Computed values

[r2SCAN] rock-salt AsIn [Fm-3m, #225]: density = 6.86 g/cm^3, signed distance to the hull of all other phases (positive above) = 241 meV/atom, cohesive energy = 2.78 eV per atom, density of states at the Fermi level = 0.58 per eV per atom [experiment: AsIn (F-43m): cohesive energy 145 kcal/mol; AsIn (zincblende, F-43m): density 5.7 g/cm³ (298 K)]